According to r²SCAN, Ti3Pt4Bi4 (I-42m) (+1% biaxial strain in the (100) plane) has an E_strain of 1.749 meV atom⁻¹ and an average of the two in-plane principal stresses (tension taken as positive) of 1.279 GPa.

According to GGA-PBEsol, AlZr6Mg (Cmmm) (P4/mmm ordering) has a DOS within ~0.4 eV of EF of 0.923 states/eV per atom.

At the r²SCAN level, Tl4HClBr2 (P2/m) (with the lattice vectors of Cs4HClBr2) shows a calculated band gap of 2.20 eV.

At the r²SCAN level, PdZr3Si3 (C2/m) shows a density ρ of 6.375 g cm⁻³, a mean NN distance of 2.547 angstrom, a unit cell dimension a of 10.17 angstrom, a cell length b of 3.905 angstrom, a c-axis length of 12.97 angstrom and a β (conventional cell) of 110.1 °.

At the rVV10 level, ReTiV2S8 (Pmm2) shows a cell volume per atom of 18.2 A^3/atom.

According to GGA-PBEsol, W5Te8 (C2/m) (on the lattice of Cr5Te8) has a DOS within ~0.4 eV of EF of 0.624 states/eV per atom.

According to r²SCAN, HgSnPbSe3 (P21/m) has a cell volume per atom of 30.3 A^3/atom.

At the r2SCAN+rVV10 level, C4H2N2S4 (P21/c) (at 4.5 GPa) shows a cell volume per atom of 12.2 A^3/atom.

According to r²SCAN, PtBaGe3 (I4mm) has a calculated band gap of 0.00 eV.

At the GGA-PBEsol level, Zr5RuN5 (C2/m) (+3% [100] uniaxial strain) (remark: doubtful) shows an E_strain of 6.863 meV atom⁻¹.

According to vdW-DF, Fe2SrBaO6 (P4/mmm) (applied [001]–[100] shear of +2.25%) has a DOS within ~0.2 eV of EF of 0.222 states/eV per atom and a maximum local spin moment of 2.912 Bohr magnetons.

At the MACE-MPA-0 (machine-learned potential) level, NaCd2GaO4 (I-42m) shows a c44 of 42.51 GPa, a VRH Poisson's ratio of 0.360, a longitudinal acoustic velocity (polycrystalline average) of 4.597 km/s, a vt (polycrystal) of 2.152 km/s and an elastic-constant Debye temperature TD of 290.7 K.

At the vdW-DF-cx level, nickel carbide (Pnma) shows a DOS within ~0.4 eV of EF of 0.702 states/eV per atom.

According to PBEsol+D3(BJ), GaAl4NP4 (Imm2) has a calculated lowest direct bandgap of 0.614 eV.

At the GGA-PBEsol level, β-magnesium pyrophosphate (C2/m) shows an electron effective mass m* of 0.46 m0.

According to PBEsol+SOC, LiRhCo2C (P4/mmm) has a net spin moment of 0.37 μB per atom.